We ran DFT (r2SCAN) on Th on Ir sites at the Σ9 (221)[1-10] STGB in fcc Ir (thorium at an areal density of one atom per 0.45 nm² of interface, tensile loading normal to the interface at 0 K, transverse lattice held constant, 76-site bicrystal with a minimum width of 5.4 Å and interfaces 13 Å apart, strain based on the impurity-free bicrystal's length) and found that its length of the Ir–Ir bond that lengthens most under the load, at 0% strain is 2.84 angstrom and its max. cavity radius r_max (to nearest nucleus, ε = 0%) is 2.1 angstrom.